First-principles data

Within r2SCAN+rVV10, Ga2SnBi (P21/m) is found to have a mean atoms-in-molecules (AIM) basin volume for Ga of 19.9 Å3, a mean atoms-in-molecules (AIM) basin volume for Sn of 27.2 Å3 and a mean atoms-in-molecules (AIM) basin volume for Bi of 32.5 Å3.